r2SCAN gives an In atom (bonded to 4 O; to 5 O without the defect; 2.59 Å from the defect) at an O vacancy holding two H (charge +2; as one H on metal and a hydroxyl; the missing O was bonded to 3 In and 1 Ga; nearest metals Ga at 1.9 Å, In at 2.3 Å, In at 2.4 Å, In at 2.6 Å and In at 3.5 Å) in low-density amorphous structure of InGaZnO4 at 5.53 grams per cubic centimetre (remark: such values missed their lab check, which had only other elements; a learned potential made the glass; includes a lasting rearrangement of the glass) a ¹¹⁵In quadrupolar coupling constant C_Q of -243 MHz and a η (EFG) of 0.51.